DFT results

[r²SCAN+U shifted to the HSE06 gap] CaClFeO2 (C2/m, no. 12): refractive index n (λ → ∞) = 1.88, electronic part of the relative permittivity (εel) = 3.55, RI at 589 nm = 1.94, Δn(λ → ∞) = 0.103, birefringence at 589 nm = 0.133, Abbe number Vd = 22
[r²SCAN+rVV10 shifted to the HSE06 gap] BrLiO2Te (P21/m, no. 11): refractive index n (λ → ∞) = 2.18, electronic part of the relative permittivity (εel) = 4.75, RI at 589 nm = 2.28, Δn(λ → ∞) = 0.225, birefringence at 589 nm = 0.277, Abbe number Vd = 16
[r²SCAN+rVV10 shifted to the HSE06 gap] BClF4O2 (Cc, no. 9): refractive index n (λ → ∞) = 1.61, electronic part of the relative permittivity (εel) = 2.60, RI at 589 nm = 1.65, Δn(λ → ∞) = 0.261, birefringence at 589 nm = 0.285, Abbe number Vd = 20
[r²SCAN+rVV10 shifted to the HSE06 gap] C8H8Ag2N4O5S (P-1): refractive index n (λ → ∞) = 1.91, electronic part of the relative permittivity (εel) = 3.63, RI at 589 nm = 2.02, Δn(λ → ∞) = 0.468, birefringence at 589 nm = 0.640, direct absorption onset at α = 1 μm⁻¹ = 2.48 eV